First-principles data

We ran r²SCAN+rVV10 on a-TiO2-La2O3 (molar ratio 95.8:4.2) (remark: a learned potential made the glass) and found that its isochoric specific heat capacity from harmonic phonons at 500 K is 0.753 J/(g K) and its isochoric specific heat capacity from harmonic phonons at 600 K is 0.781 J/(g K).
When amorphous Hf52Sc48 oxynitride with 50% N is calculated with r²SCAN+rVV10 (remark: a learned potential made the glass), the isochoric specific heat capacity from harmonic phonons at 500 K is 0.396 J/(g K) and the isochoric specific heat capacity from harmonic phonons at 600 K is 0.409 J/(g K).
We ran r²SCAN+rVV10 on a-SiO2-La2O3 (molar ratio 83.7:16.3) (remark: a learned potential made the glass) and found that its isochoric specific heat capacity from harmonic phonons at 500 K is 0.655 J/(g K) and its isochoric specific heat capacity from harmonic phonons at 600 K is 0.691 J/(g K).
We ran r²SCAN+rVV10 on a-Hf0.84Lu0.16O0.77N0.77 (remark: a learned potential made the glass) and found that its isochoric specific heat capacity from harmonic phonons at 500 K is 0.282 J/(g K) and its isochoric specific heat capacity from harmonic phonons at 600 K is 0.291 J/(g K).
When a-Hf0.53Y0.47O1.24N0.35 is calculated with r²SCAN+rVV10 (remark: a learned potential made the glass), the isochoric specific heat capacity from harmonic phonons at 100 K is 0.137 J/(g K), the isochoric specific heat capacity from harmonic phonons at 150 K is 0.202 J/(g K), the isochoric specific heat capacity from harmonic phonons at 200 K is 0.251 J/(g K), the isochoric specific heat capacity from harmonic phonons at 250 K is 0.287 J/(g K), the isochoric specific heat capacity from harmonic phonons at 300 K is 0.313 J/(g K) and the isochoric specific heat capacity from harmonic phonons at 400 K is 0.345 J/(g K).
We ran r²SCAN+rVV10 on amorphous Hf55Ti30Y15 oxide (remark: a learned potential made the glass) and found that its isochoric specific heat capacity from harmonic phonons at 500 K is 0.415 J/(g K) and its isochoric specific heat capacity from harmonic phonons at 600 K is 0.429 J/(g K).
We ran r²SCAN+rVV10 on a-B0.11C0.56H0.33 (mass density 2.242 g cm⁻³) (remark: a learned potential made the glass; the glass is under strong stress) and found that its isochoric specific heat capacity from harmonic phonons at 100 K is 0.151 J/(g K), its isochoric specific heat capacity from harmonic phonons at 150 K is 0.321 J/(g K), its isochoric specific heat capacity from harmonic phonons at 200 K is 0.515 J/(g K), its isochoric specific heat capacity from harmonic phonons at 250 K is 0.718 J/(g K), its isochoric specific heat capacity from harmonic phonons at 300 K is 0.921 J/(g K) and its isochoric specific heat capacity from harmonic phonons at 400 K is 1.30 J/(g K).
When amorphous Ge29As21Te42Se8 is calculated with r²SCAN+rVV10 (remark: a learned potential made the glass), the isochoric specific heat capacity from harmonic phonons at 100 K is 0.191 J/(g K), the isochoric specific heat capacity from harmonic phonons at 150 K is 0.222 J/(g K), the isochoric specific heat capacity from harmonic phonons at 200 K is 0.236 J/(g K), the isochoric specific heat capacity from harmonic phonons at 250 K is 0.243 J/(g K), the isochoric specific heat capacity from harmonic phonons at 300 K is 0.248 J/(g K) and the isochoric specific heat capacity from harmonic phonons at 400 K is 0.252 J/(g K).
We ran r²SCAN on a-B10Co10Fe80 (remark: a learned potential made the glass) and found that its isochoric specific heat capacity from harmonic phonons at 100 K is 0.237 J/(g K), its isochoric specific heat capacity from harmonic phonons at 150 K is 0.330 J/(g K), its isochoric specific heat capacity from harmonic phonons at 200 K is 0.381 J/(g K), its isochoric specific heat capacity from harmonic phonons at 250 K is 0.412 J/(g K), its isochoric specific heat capacity from harmonic phonons at 300 K is 0.431 J/(g K) and its isochoric specific heat capacity from harmonic phonons at 400 K is 0.452 J/(g K).
We ran r²SCAN+rVV10 on a-Zr0.59Hf0.41O2 (remark: a learned potential made the glass) and found that its isochoric specific heat capacity from harmonic phonons at 500 K is 0.421 J/(g K) and its isochoric specific heat capacity from harmonic phonons at 600 K is 0.435 J/(g K).
When amorphous Co89P11 is calculated with r²SCAN (remark: a learned potential made the glass; some cells are partly ordered), the isochoric specific heat capacity from harmonic phonons at 500 K is 0.432 J/(g K) and the isochoric specific heat capacity from harmonic phonons at 600 K is 0.436 J/(g K).
We ran r²SCAN+rVV10 on a-Hf0.93Al0.07O0.79N0.79 (remark: a learned potential made the glass) and found that its isochoric specific heat capacity from harmonic phonons at 500 K is 0.297 J/(g K) and its isochoric specific heat capacity from harmonic phonons at 600 K is 0.307 J/(g K).
When a-Si0.76Ba0.14Al0.1O1.41N0.27 is calculated with r²SCAN+rVV10 (remark: a learned potential made the glass), the isochoric specific heat capacity from harmonic phonons at 100 K is 0.223 J/(g K), the isochoric specific heat capacity from harmonic phonons at 150 K is 0.340 J/(g K), the isochoric specific heat capacity from harmonic phonons at 200 K is 0.440 J/(g K), the isochoric specific heat capacity from harmonic phonons at 250 K is 0.523 J/(g K), the isochoric specific heat capacity from harmonic phonons at 300 K is 0.594 J/(g K) and the isochoric specific heat capacity from harmonic phonons at 400 K is 0.699 J/(g K).
When a-In2O3-SnO2-WO3-SiO2 (molar ratio 23.5:42:22.2:12.3) is calculated with r²SCAN+rVV10 (remark: a learned potential made the glass), the isochoric specific heat capacity from harmonic phonons at 500 K is 0.432 J/(g K) and the isochoric specific heat capacity from harmonic phonons at 600 K is 0.448 J/(g K).
When a-In2O3-SnO2-Ga2O3-Al2O3 (molar ratio 38.4:40:14.4:7.2) is calculated with r²SCAN+rVV10 (remark: a learned potential made the glass), the isochoric specific heat capacity from harmonic phonons at 500 K is 0.466 J/(g K) and the isochoric specific heat capacity from harmonic phonons at 600 K is 0.481 J/(g K).
We ran r²SCAN+rVV10 on amorphous Sn52In20W18Zn10 oxide (remark: a learned potential made the glass) and found that its isochoric specific heat capacity from harmonic phonons at 500 K is 0.423 J/(g K) and its isochoric specific heat capacity from harmonic phonons at 600 K is 0.438 J/(g K).
When a-B0.37Si0.32Y0.31O0.66N0.66 is calculated with r²SCAN+rVV10 (remark: a learned potential made the glass), the isochoric specific heat capacity from harmonic phonons at 100 K is 0.211 J/(g K), the isochoric specific heat capacity from harmonic phonons at 150 K is 0.329 J/(g K), the isochoric specific heat capacity from harmonic phonons at 200 K is 0.428 J/(g K), the isochoric specific heat capacity from harmonic phonons at 250 K is 0.511 J/(g K), the isochoric specific heat capacity from harmonic phonons at 300 K is 0.580 J/(g K) and the isochoric specific heat capacity from harmonic phonons at 400 K is 0.684 J/(g K).
We ran r²SCAN on amorphous Ta62Nb23B8Pd7 (remark: a learned potential made the glass) and found that its isochoric specific heat capacity from harmonic phonons at 500 K is 0.171 J/(g K) and its isochoric specific heat capacity from harmonic phonons at 600 K is 0.173 J/(g K).
We ran r²SCAN on a-Co68Ta20W12 (remark: a learned potential made the glass; some cells are partly ordered) and found that its isochoric specific heat capacity from harmonic phonons at 100 K is 0.155 J/(g K), its isochoric specific heat capacity from harmonic phonons at 150 K is 0.199 J/(g K), its isochoric specific heat capacity from harmonic phonons at 200 K is 0.220 J/(g K), its isochoric specific heat capacity from harmonic phonons at 250 K is 0.231 J/(g K), its isochoric specific heat capacity from harmonic phonons at 300 K is 0.237 J/(g K) and its isochoric specific heat capacity from harmonic phonons at 400 K is 0.244 J/(g K).
When a-S50Sb31Se12Ge7 is calculated with r²SCAN+rVV10 (remark: a learned potential made the glass), the isochoric specific heat capacity from harmonic phonons at 500 K is 0.354 J/(g K) and the isochoric specific heat capacity from harmonic phonons at 600 K is 0.358 J/(g K).
When a-Se76Sn13Sb6Ge5 is calculated with r²SCAN+rVV10 (remark: a learned potential made the glass), the isochoric specific heat capacity from harmonic phonons at 100 K is 0.210 J/(g K), the isochoric specific heat capacity from harmonic phonons at 150 K is 0.245 J/(g K), the isochoric specific heat capacity from harmonic phonons at 200 K is 0.262 J/(g K), the isochoric specific heat capacity from harmonic phonons at 250 K is 0.271 J/(g K), the isochoric specific heat capacity from harmonic phonons at 300 K is 0.276 J/(g K) and the isochoric specific heat capacity from harmonic phonons at 400 K is 0.281 J/(g K).
We ran r²SCAN+rVV10 on amorphous Zr54La27Ti19 oxide (remark: a learned potential made the glass) and found that its isochoric specific heat capacity from harmonic phonons at 500 K is 0.512 J/(g K) and its isochoric specific heat capacity from harmonic phonons at 600 K is 0.527 J/(g K).
When amorphous Nb76Ti24 oxide is calculated with r²SCAN+rVV10 (remark: a learned potential made the glass), the isochoric specific heat capacity from harmonic phonons at 500 K is 0.617 J/(g K) and the isochoric specific heat capacity from harmonic phonons at 600 K is 0.640 J/(g K).
We ran r²SCAN+rVV10 on amorphous Ga7Te78Se15 (remark: a learned potential made the glass) and found that its isochoric specific heat capacity from harmonic phonons at 500 K is 0.212 J/(g K) and its isochoric specific heat capacity from harmonic phonons at 600 K is 0.213 J/(g K).
We ran r²SCAN+rVV10 on a-Si0.94Y0.06O0.83N0.76 (remark: a learned potential made the glass) and found that its isochoric specific heat capacity from harmonic phonons at 500 K is 0.904 J/(g K) and its isochoric specific heat capacity from harmonic phonons at 600 K is 0.967 J/(g K).
When a-Al2O3-TiO2-HfO2 (molar ratio 39.9:40.6:19.6) is calculated with r²SCAN+rVV10 (remark: a learned potential made the glass), the isochoric specific heat capacity from harmonic phonons at 500 K is 0.710 J/(g K) and the isochoric specific heat capacity from harmonic phonons at 600 K is 0.743 J/(g K).
We ran r²SCAN+rVV10 on a-C56B35N9 (mass density 2.720 g cm⁻³) (remark: a learned potential made the glass) and found that its isochoric specific heat capacity from harmonic phonons at 500 K is 1.39 J/(g K) and its isochoric specific heat capacity from harmonic phonons at 600 K is 1.55 J/(g K).
When a-B0.45N0.29H0.26 (mass density 2.031 g cm⁻³) is calculated with r²SCAN+rVV10 (remark: a learned potential made the glass), the isochoric specific heat capacity from harmonic phonons at 100 K is 0.204 J/(g K), the isochoric specific heat capacity from harmonic phonons at 150 K is 0.400 J/(g K), the isochoric specific heat capacity from harmonic phonons at 200 K is 0.614 J/(g K), the isochoric specific heat capacity from harmonic phonons at 250 K is 0.830 J/(g K), the isochoric specific heat capacity from harmonic phonons at 300 K is 1.03 J/(g K) and the isochoric specific heat capacity from harmonic phonons at 400 K is 1.38 J/(g K).
When a-SiO2-Al2O3 (molar ratio 78:22) is calculated with r²SCAN+rVV10 (remark: a learned potential made the glass), the isochoric specific heat capacity from harmonic phonons at 100 K is 0.263 J/(g K), the isochoric specific heat capacity from harmonic phonons at 150 K is 0.420 J/(g K), the isochoric specific heat capacity from harmonic phonons at 200 K is 0.553 J/(g K), the isochoric specific heat capacity from harmonic phonons at 250 K is 0.663 J/(g K), the isochoric specific heat capacity from harmonic phonons at 300 K is 0.755 J/(g K) and the isochoric specific heat capacity from harmonic phonons at 400 K is 0.893 J/(g K).
When a-ZrO2-Ta2O5 (molar ratio 87.6:12.4) is calculated with r²SCAN+rVV10 (remark: a learned potential made the glass), the isochoric specific heat capacity from harmonic phonons at 500 K is 0.478 J/(g K) and the isochoric specific heat capacity from harmonic phonons at 600 K is 0.495 J/(g K).
When a-Si0.1C0.63N0.07H0.2 (mass density 2.733 g cm⁻³) is calculated with r²SCAN+rVV10 (remark: a learned potential made the glass; the glass is under strong stress), the isochoric specific heat capacity from harmonic phonons at 500 K is 1.25 J/(g K) and the isochoric specific heat capacity from harmonic phonons at 600 K is 1.42 J/(g K).
We ran r²SCAN+rVV10 on a-Ta2O5-SiO2-HfO2 (molar ratio 34.2:47:18.8) (remark: a learned potential made the glass; the cells have voids) and found that its isochoric specific heat capacity from harmonic phonons at 500 K is 0.422 J/(g K) and its isochoric specific heat capacity from harmonic phonons at 600 K is 0.441 J/(g K).